GGA-PBE gives ErRe₂Fe₁₀ in Immm, No. 71 a volume per atom of 13.0 Å³ per atom.
GGA-PBE predicts that Hf2S in P63/mmc has a volume per atom of 19.6 Å³ per atom.